DFT results

| Crystal | Space group | Case | Method | Result |
|---|---|---|---|---|
| NiB | C2/c | Cl substituting for B, 1 in 16 | r2SCAN+SOC | density of states N(E) averaged over approximately E_F ± 0.4 eV 0.391 states/eV per atom |
| BeCu2I4 | I-42m | (101) surface, 10.5 Å film | PBEsol | theoretical E_g^dir 2.703 eV |